DFT results

hafnium tantalum nitride (HfTaN2) in P-6m2, (11-20) slab, d_slab = 7.5 Å by r²SCAN → average distance from each atom to its closest neighbor 2.112 Å, film thickness (nucleus to nucleus) 6.031 Å, minimum distance between any two atoms 2.001 Å
magnesium scandium selenide spinel by PET-OMat-S (machine-learned potential) → mean atomic volume 25.4 Å³ per atom
aluminum indium gallium selenide (AlIn2GaSe4) in I222 by GGA-PBEsol → mean atomic volume 24.3 Å³ per atom
ε-molybdenum(VI) oxide, atomically thin sheet, 2L by rev-vdW-DF2 → m_e* 0.61 mₑ
FeSi-type osmium monosilicide in P2_13, neutral Si-site vacancy (V_Si), 32-atom cell, Os-rich growth conditions by GGA-PBE → formation enthalpy 1.86 eV
lithium cadmium phosphide (Li4CdP2) in R-3m, (11-20) slab, d_slab = 4.4 Å by r²SCAN (remark: doubtful: it includes the strain energy of another functional's geometry) → surface energy 0.50 J m⁻²
Ge2SSe in Pmc2_1, atomically thin sheet, 2L by LDA (remark: doubtful) → conduction band minimum below the vacuum level 3.80 eV
Cd2SeTe(11-20) surface in R3m, d_slab = 11.1 Å by GGA-PBEsol → conduction band minimum below the vacuum level 4.25 eV